DFT results

At the PBE+D3(BJ) level, SnMoS4 (P-6m2) (under -2% of biaxial strain in the (0001) plane) shows a lattice constant a of 3.300 Å and a lattice constant c of 11.96 Å.

At the SCAN level, a sheet of ordered In0.5Ga0.5Se0.5Te0.5 (remark: doubtful) shows an ionization energy of 5.27 eV.

At the GGA-PBEsol level, CoNiB(110) (Fmmm) (slab thickness = 3.6 Å) shows a density of states within about 0.2 eV of the Fermi level of 1.092 states/eV per atom, a spin polarisation near the Fermi level of -56.05 % and a largest spin moment on one atom of 1.199 μB.

At the rSCAN level, the (001) surface of rock-salt NaF (Fm-3m) (4.7 Å film) shows an electron affinity of 0.87 eV.